When Be2PdO3 (space group P42/mmc) is calculated with r2SCAN, the volume per atom is 8.6 A^3/atom.

When CaTaNbO6 (space group P3, trigonal) is calculated with r2SCANh, of the electrons alone, at long wavelengths, the birefringence is 0.339 and the refractive index is 1.973.